Calculated properties

Within PBE, a neutral phosphorus vacancy (VP) (site 2 of 2) in Al4P3As in P-4m2 (biaxial ε∥ = +1.5% on (001), 32 atoms/cell) is found to have a calculated HOMO-LUMO gap of 0.000 eV.
A neutral tin vacancy (VSn) in HfZrSnSe6 in P3m1 (36 atoms per supercell) was studied in LAK, where its calculated HOMO-LUMO gap equals 0.000 eV.